formula, space group, case, experiment, theory, remark, result
α-NaFeO2, R-3m, -, "NaFeO2 (β, Pna21): ordered moment 4.2 μB (for Fe, 290 K)", r²SCAN+SOC, not the ground state, "largest spin moment on one atom 4.122 μB; largest orbital moment on one atom, in size 0.014 μB"
tetragonal EuAgTeF, "P4/nmm, No. 129", -, -, DFT-HSE06, -, largest spin moment on one atom 6.886 μB
monoclinic SrTiF5, "C2/c, No. 15", -, -, HLE17, -, largest spin moment on one atom 0.953 μB
triclinic AgMnInTe3, "P1, No. 1", "+3% biaxial strain in the (100) plane, other dimensions held", -, r²SCANh, -, largest spin moment on one atom 4.472 μB
cubic Cu6SiO8, "F-43m, No. 216", -, -, DFT-HSE06, -, largest spin moment on one atom 0.662 μB
trigonal HfVTi2S8, "P3m1, No. 156", -, -, DFT-HSE06, -, largest spin moment on one atom 1.215 μB
orthorhombic K2VBr3F, "Immm, No. 71", -, -, DFT-r2SCAN, not the ground state, largest spin moment on one atom 2.387 μB
trigonal TiMnTe4, "P-3m1, No. 164", at 1 GPa, -, HISS, -, largest spin moment on one atom 4.094 μB
trigonal Cd2MnI6, "P-31m, No. 162", -, -, LDA (VWN), -, largest spin moment on one atom 4.353 μB
Ti6In2ON, Fm-3m, -, -, HSEsol, -, largest spin moment on one atom 0.766 μB
1T-VS2, -, -1.2% uniaxial strain along [11-20], -, HSE06+D3(BJ), -, "largest spin moment on one atom 1.133 μB; energy relative to the unstrained cell 1.228 meV/atom; uniaxial stress, positive in tension -2.040 GPa"
trigonal DyFe2O6, "P-31m, No. 162", -, -, HISS, -, largest spin moment on one atom 4.915 μB
CrCdInF6, P312, -, -, r²SCAN+rVV10, -, largest spin moment on one atom 2.557 μB
orthorhombic RuNO2F6, "Cmmm, No. 65", at 3 GPa, -, HSE06+D3(BJ), -, largest spin moment on one atom 1.871 μB
rhombohedral GdGa3O6, "R3, No. 146", "+2.4% uniaxial strain along [0001], other dimensions held", -, DFT-r2SCAN, -, "largest spin moment on one atom 6.902 μB; energy relative to the unstrained cell 4.848 meV/atom; uniaxial stress, positive in tension 5.904 GPa"
MnZnTe2, P-4m2, -, -, DFT-HSE06, -, largest spin moment on one atom 4.337 μB
rhombohedral CoMnO3, "R3, No. 146", -, -, rVV10+U, doubtful: the result may owe much to the strain of another method's geometry, largest spin moment on one atom 3.335 μB
trigonal Pb2CoZnO2Se2, "P3m1, No. 156", -, -, DFT-HSE06, not the ground state, largest spin moment on one atom 2.487 μB
PbMn2I6, C2/m, -, -, r²SCAN+rVV10, -, largest spin moment on one atom 4.646 μB
MgV2S4, C2/m, on the lattice of MgV2Se4, -, DFT-r2SCAN, -, largest spin moment on one atom 1.858 μB
rhombohedral TaV2MoO6, "R3, No. 146", at 7.5 GPa, -, PBEsol+SOC, doubtful, "largest spin moment on one atom 1.921 μB; largest orbital moment on one atom, in size 0.035 μB"
rhombohedral CrAlCl6, "R-3, No. 148", -, -, DFT (LDA), -, largest spin moment on one atom 2.639 μB
trigonal LiRuF6, "P312, No. 149", -, -, MS2, -, largest spin moment on one atom 2.124 μB
orthorhombic Mg4MnSe2Te3, "Imm2, No. 44", -, -, HSEsol, not the ground state, largest spin moment on one atom 4.625 μB